Computed values

As1 Mn1 Zr1 (space group P-62m) was studied in r2SCAN meta-GGA, where its elastic constant (C11) equals 213 GPa, its elastic constant (C12) equals 71.0 GPa, its elastic constant (C13) equals 92.8 GPa, its elastic constant (C33) equals 215 GPa and its elastic constant (C44) equals 102 GPa. Ba1 I1 Sb1 Sr1 (space group R3m) was studied in r2SCAN+rVV10, where its formation energy equals -1.6 eV/atom. Bi1 Fe1 O6 Pt1 (space group P-31c) was studied in r2SCAN+U, where its resistivity times mean free path along worst axis equals 283 ×10⁻¹⁶ Ω m². Within r2SCAN meta-GGA, Au6 Zn1 Zr2 (space group C2/m) is found to have a quadrupole coupling size (Zn) of 2.96 MHz and a highest NQR line (Zn) of 0.850 MHz. F8 Pb2 Tc1 (space group C2/m) was studied in r2SCAN meta-GGA, where its formation energy equals -2.5 eV/atom. Within r2SCAN meta-GGA, Ge2 Li6 Zn1 (space group C2/m) is found to have a volume of 17 Å³/atom. Within r2SCAN meta-GGA, EuAu2GaAl (space group P4/nmm) is found to have a states at the Fermi level per eV per atom of its element (Eu 5d) of 0.66, a states at the Fermi level per eV per atom of its element (Eu 4f) of 0.90, a states at the Fermi level per eV per atom of its element (Au 5d) of 0.11, a states at the Fermi level per eV per atom of its element (Ga 4s) of 0.059, a states at the Fermi level per eV per atom of its element (Ga 4p) of 0.59 and a states at the Fermi level per eV per atom of its element (Al 3p) of 0.48. Within r2SCAN+U, Co1 F4 Rb1 (space group P-1) is found to have an elastic constant (C45) of 0.4 GPa, an elastic constant (C46) of -1.1 GPa and an elastic constant (C56) of -4.4 GPa.